DFT results

Q: What does DFT-HSE06 give for V_O + 2 F near the a-Al2O3/a-InGaZn4O7 interface (at a depth of 5.2 Å in amorphous Al2O3 from interface 1) (remark: one site in one model; a nearby site is lower; a lower state of another sort isn't counted; includes a wider rearrangement of the stack; a lower structure may be missing; not checked against measurements)?
A: The Eb (positive = bound) vs. 2 isolated interstitial F atoms 3.7 Å into a-Al2O3, EF at the VBM of a-InGaZn4O7 is 0.69 eV, the binding energy relative to 2 separated F interstitials 3.7 Å deep in amorphous Al2O3 (positive for binding), with the Fermi level at the a-InGaZn4O7 midgap is 1.83 eV and the binding energy of 2 F atoms relative to separate interstitials 3.7 Å into amorphous Al2O3 (positive if bound), Fermi level at the amorphous InGaZn4O7 conduction-band edge is 1.83 eV.